First-principles data

Formula	Symmetry	Case	Theory	Result
MoNbAlO6	Cmmm	-	r2SCAN+rVV10	bulk modulus K 254 GPa
MgAs2O5	P-1	-	DFT-r2SCAN	bulk modulus K 38 GPa
Sc2BaGe2	I4/mmm	-	r2SCAN+rVV10	volume per atom 27 Å³/atom
Pd3Hf3Sb4	I-43d	H interstitial	DFT-r2SCAN	E_b of one added H atom -1.21 eV; volume occupied by a single inserted H atom 4.8 Å³; net spin moment change of the simulation cell after inserting one hydrogen atom 0.00 μ_B
Re8AgTe8Se8Cl31	P1	-	HSE06+D3	ΔH_f -0.6 eV per atom
Mg3Ga3N5	R3m	-	DFT-HSE06	ΔH_f -0.6 eV per atom
Nb2N3(001) slab	P-4m2	slab: large	RPBE	RPBE adsorption energy of H -1.02 eV
BaCu2TiS4	Pbcm	-	DFT-HSE06	calculated bandgap 2.4 eV
Sr2PtO4	Pbca	elements: metals	DFT-r2SCAN	lowest energy change on exchanging the positions of two dissimilar atoms 4.85 eV
OsSi2	Cmce	-	DFT-r2SCAN	shear modulus 135 GPa; E 336 GPa
Al3Ni4Si5(11-20) slab	R3m	spin-paired calculation	DFT-r2SCAN	E_vac − E_F 4.8 eV
HfY4N5	R-3m	oxygen dissolved at low concentration	DFT-r2SCAN	N-site substitutional solution enthalpy of O -6.77 eV; solution energy of O on the N site at saturation -0.18 eV; relaxation volume of O on the N site -2.2 Å³
austinite CaZnAsO5H	-	-	DFT-HSE06	calculated bandgap 4.9 eV
Ta3Ti3C5	Cm	-	DFT-r2SCAN	net magnetization 0.0 μB/atom
Al2CoV9	P-3c1	-	DFT-r2SCAN	ΔH_f -0.2 eV per atom
TiTa2Co2CuInSn2	Imm2	-	DFT-r2SCAN	bulk modulus K 153 GPa
Cu12Cd6Sn5MoTe18Se5Br	P1	-	r2SCAN+rVV10	bulk modulus K 50 GPa
TaGaPbSrO6	R3	-	DFT-r2SCAN	volume per atom 12 Å³/atom
Ni3Bi2S2	C2/m	-	r2SCAN+rVV10	net magnetization 0.0 μB/atom
AcSb	Fm-3m	-	DFT-HSE06	calculated bandgap 0.1 eV
Y4AlN3	P63/mmc	(0001) surface	r2SCAN+rVV10	E_surf 1.8 J m-2
NaTaN2	R-3m	-	DFT-HSE06	calculated smallest direct band-gap energy E_g,dir 2.92 eV
Ca4Y6ZnGe6	P-31m	-	DFT-r2SCAN	volume per atom 25 Å³/atom
CdAg2GeS4	Pna21	-	r2SCANh	ΔH_f -0.5 eV per atom